Compound & Symmetry & Method & Shear modulus [GPa] & Young's modulus [GPa] & Poisson ratio & Density [g/cm³] & Hydrostatic bulk modulus [GPa] & Universal anisotropy index & experimental value \\
\hline
intermetallic Zr$_{5}$Ru$_{6}$Al & Immm & r²SCAN & 94.4 & 244 & 0.29 & 9.03 & 195 & 0.26 & - \\
intermetallic CaYNi$_{2}$ & Amm2 & r²SCAN & 26.4 & 68.4 & 0.30 & 4.91 & 55.0 & 0.56 & - \\
strontium cobalt ruthenium phosphide SrCoRuP$_{2}$ & I$\bar{4}$m2 & r²SCAN & 55.2 & 140 & 0.27 & 5.88 & 94.8 & 1.5 & - \\
Y6NiAl2 & P-62m & r²SCAN & 30.7 & 78.0 & 0.27 & 4.48 & 56.9 & 0.24 & - \\
intermetallic Ta$_{4}$Zn$_{5}$ & I4/mmm & r²SCAN & 74.6 & 192 & 0.29 & 12.2 & 147 & 1.0 & - \\
Y$_{4}$Se$_{7}$S & P1 & r²SCAN & 42.2 & 107 & 0.26 & 5.69 & 74.9 & 0.47 & - \\
L12 YbIn$_{3}$ & - & r²SCAN & 33.2 & 82.1 & 0.24 & 8.80 & 51.8 & 0.10 & - \\
molybdenum iron boride Mo$_{2}$FeB$_{2}$ & P4/mbm & r²SCAN & 187 & 461 & 0.23 & 8.50 & 288 & 0.23 & density = 8.441 g/cm³ \\
cesium cobalt oxide Cs$_{2}$CoO$_{3}$ & Cmce & r2SCAN+U & 14.7 & 38.1 & 0.30 & 4.76 & 30.2 & 1.3 & - \\
goethite (FeO(OH)) & Pnma & r2SCAN+U & 70.8 & 178 & 0.26 & 4.23 & 119 & 0.23 & density = 4.37 g/cm³ (goethite, mineral specific gravity), bulk modulus = 126 GPa (goethite, 298 K, second-order Birch-Murnaghan fit, K' fixed at 4, 0-32 GPa, high-pressure X-ray diffraction) \\
Zn$_{2}$SnGeP$_{4}$ & I$\bar{4}$ & r²SCAN & 48.6 & 121 & 0.24 & 4.36 & 78.6 & 0.50 & - \\
CaBi$_{2}$O(BO$_{3}$)$_{2}$ & Pnma & r2SCAN+rVV10 & 33.7 & 85.5 & 0.27 & 6.55 & 59.9 & 0.90 & - \\
lanthanum erbium sulfide LaErS$_{3}$ & P2$_{1}$/m & r²SCAN & 38.5 & 99.4 & 0.29 & 5.68 & 79.5 & 0.16 & - \\
SmRu$_{2}$CP & Cmcm & r²SCAN & 87.8 & 230 & 0.31 & 8.82 & 198 & 0.26 & - \\
intermetallic Mg$_{3}$IrPd$_{2}$ & P4/mmm & r²SCAN & 51.4 & 135 & 0.31 & 8.64 & 120 & 1.3 & - \\
intermetallic ScFeGa & Imma & r²SCAN & 63.7 & 159 & 0.25 & 5.98 & 104 & 0.18 & - \\